Computed values

formula  case  method  remark  molecular adsorption energy (negative if bound) [eV]
amorphous WO3 with an OH density of 4.1 nm⁻², as a model of native W oxide  bis(ethylcyclopentadienyl)ruthenium adsorbed on a full inhibitor layer of 3-hexyne (bound by hexyne + H* → C6H11*; 2.7 per nm²), 1.46 nm² cell  optB88-vdW//r²SCAN+rVV10  not checked against measurements; one patch of a glass that a learned potential made  -1.08
wurtzite-type CoO(0001) surface with a bridging OH coverage of 5.7 nm⁻² (model of the native oxide of Co)  H2O adsorbed on a full inhibitor layer of butanethiol (bound by BuSH + OH* → C4H9S* + H2O; 5.7 per nm²), 1.40 nm² cell  r²SCAN+rVV10  this method missed its lab check on layers' densities and losses; includes a rearrangement of the surface  -0.20
amorphous SiO2 surface bearing 4.1 OH groups per nm²  MoCl5 adsorbed on a full inhibitor layer of phenol (bound by phenol + OH* → C6H5O* + H2O; 4.1 per nm²), less one molecule per cell,, 1.45 nm² cell  rev-vdW-DF2//r²SCAN+rVV10  not checked against measurements; one patch of a glass that a learned potential made; the slab has a lower form  -0.61
amorphous HfO2 surface bearing 6.7 OH groups per nm²  HfCl4 adsorbed on a full inhibitor layer of 1,2,4-triazole (bound by triazole + OH* → C2H2N3* + H2O; 4.2 per nm²), less one molecule per cell,, 1.19 nm² cell  rev-vdW-DF2//r²SCAN+rVV10  not checked against measurements; one patch of a glass that a learned potential made; the adsorbed precursor has a lower state, perhaps behind a barrier  -1.25
hydroxylated rutile SnO2(110) (4.7 terminal and 4.7 bridging OH per nm²)  HfCl4 adsorbed, 1.29 nm² cell  ωB97M-V//r²SCAN+rVV10  not checked against measurements; sensitive to the slab's thickness  -2.15
bare TiN(100)  bis(ethylcyclopentadienyl)ruthenium adsorbed on a full inhibitor layer of p-toluidine (bound by toluidine → C7H8N* + ½ H2; 5.6 per nm²), 1.78 nm² cell  r²SCAN+rVV10  not checked against measurements  -0.57
hydroxylated wurtzite ZnO(0001), with 5.6 bridging OH per nm²  bis(ethylcyclopentadienyl)ruthenium adsorbed on a full inhibitor layer of butanethiol (bound by BuSH + OH* → C4H9S* + H2O; 5.5 per nm²), 1.44 nm² cell  r²SCAN+rVV10  not checked against measurements; the polar slab has an unscreened field  -0.49
bare (0001) face of ruthenium  tricarbonyl(trimethylenemethane)ruthenium adsorbed on a full inhibitor layer of butyl(dimethylamino)dimethylsilane (bound by SiMe2(nBu)(NMe2) → SiC8H20N* + ½ H2; 1.9 per nm²), less one molecule per cell,, 1.57 nm² cell  optB88-vdW//r²SCAN+rVV10  not checked against measurements  -3.26
bare (110) face of tungsten  trichloro(cyclopentadienyl)hafnium adsorbed on a full inhibitor layer of aniline (bound by aniline → C6H6N* + ½ H2; 2.7 per nm²), 1.48 nm² cell  rev-vdW-DF2//r²SCAN+rVV10  not checked against measurements  -0.66
amorphous InGaZnO4 surface bearing 6.9 OH groups per nm²  MoOCl4 adsorbed, 1.16 nm² cell  rev-vdW-DF2//r²SCAN+rVV10  not checked against measurements; includes a rearrangement of the surface; one patch of a glass that a learned potential made; the adsorbed molecule has a nearly broken bond; the slab has a lower form  -2.19
bare Co(0001)  dicarbonyl(cyclopentadienyl)cobalt adsorbed on a full inhibitor layer of (dimethylamino)trimethylsilane (bound by SiMe3(NMe2) → SiC5H14N* + ½ H2; 2.0 per nm²), 1.47 nm² cell  rev-vdW-DF2//r²SCAN+rVV10  not checked against measurements  -1.57
Si(100)-(2×1), with one H on each dimer atom, carrying the product of Si-H* + Ru(EtCp)(dmpd) → Si-Ru(EtCp)* + Hdmpd  H2 adsorbed, 1.18 nm² cell  HSE06-D3(BJ)//r²SCAN+rVV10  not checked against measurements; the reference surface relaxed to a lower form  -0.29
bare (111) face of iridium  HfCl4 adsorbed on a full inhibitor layer of aniline (bound by aniline → aniline*; 1.3 per nm²), less one molecule per cell,, 1.59 nm² cell  r²SCAN+rVV10  not checked against measurements; a better pose may have been missed  -2.47
bare Cu(111)  H2 adsorbed on a full inhibitor layer of thiophene (bound by thiophene → C4H3S* + ½ H2; 4.7 per nm²), 1.48 nm² cell  optB88-vdW//r²SCAN+rVV10  r2SCAN+rVV10 missed its lab check on layers' densities and losses  -0.07
Al2O3 (amorphous, 7.2 surface F per nm²)  tetrakis(dimethylamido)hafnium adsorbed on a full inhibitor layer of (dimethylamino)trimethylsilane (bound by SiMe3(NMe2) → SiMe3(NMe2)*; 0.9 per nm²), 1.11 nm² cell  HSE06-D3(BJ)//r²SCAN+rVV10  not checked against measurements; crowded by its periodic images; includes a rearrangement of the surface; one patch of a glass that a learned potential made; the slab has a lower form  -1.08
clean (001) surface of C54-TiSi2  tricarbonyl(trimethylenemethane)ruthenium adsorbed on a full inhibitor layer of bis(dimethylamino)dimethylsilane (bound by SiMe2(NMe2)2 → SiC4H12N* + C2H6N*; 1.3 per nm²), less one molecule per cell,, 1.57 nm² cell  rev-vdW-DF2//r²SCAN+rVV10  not checked against measurements; includes a rearrangement of the surface; the adsorbed molecule has taken so much charge that it has all but reacted; the slab has a lower form  -2.85
bare Mo(110)  (cyclopentadienyl)indium adsorbed on a full inhibitor layer of aniline (bound by aniline → C6H6N* + ½ H2; 2.6 per nm²), 1.54 nm² cell  optB88-vdW//r²SCAN+rVV10  not checked against measurements  -0.63
amorphous Si3N4 with 4.3 NH2 and 4.3 NH per nm²  H2O adsorbed on a full inhibitor layer of butanoic acid (bound by nPrCOOH + NH2* → C4H7O2* + NH3; 4.3 per nm²), 1.16 nm² cell  ωB97M-V//r²SCAN+rVV10  r2SCAN+rVV10 missed its lab check on layers' densities and losses; one patch of a glass that a learned potential made; the slab has a lower form  -0.63
hydroxylated monoclinic ZrO2(-111) (4.5 bridging OH per nm²) bearing the product of O-H* + MoOCl4 → O-MoOCl3* + HCl  H2 adsorbed, 1.33 nm² cell  rev-vdW-DF2//r²SCAN+rVV10  not checked against measurements  -0.15
bare TaN(100), cubic phase, distorted  MoO2Cl2 adsorbed on a full inhibitor layer of bis(dimethylamino)dimethylsilane (bound by SiMe2(NMe2)2 → SiC4H12N* + C2H6N*; 1.3 per nm²), less one molecule per cell,, 1.54 nm² cell  rev-vdW-DF2//r²SCAN+rVV10  not checked against measurements; its electronic state is in doubt; the ideal slab's distortion is peculiar to this cell  -5.96